DFT results

When Cr in an interstitial position (Cr_i) in ordered Hf0.5Zr0.5O2 [P21, monoclinic] (alloy with ordered site occupancies) is calculated with r2SCAN (remark: a lower state may be missing), the local magnetic moment on the Cr atom in charge state +5, within its PAW sphere is 1.03 μ_B, the local magnetic moment on the Cr atom in charge state +4, within its PAW sphere is 1.75 μ_B, the local magnetic moment on the Cr atom in charge state +3, within its PAW sphere is 2.46 μ_B, the local magnetic moment on the Cr atom in charge state +2, within its PAW sphere is 1.77 μ_B and the local magnetic moment on the Cr atom in charge state -1, within its PAW sphere is 0.95 μ_B.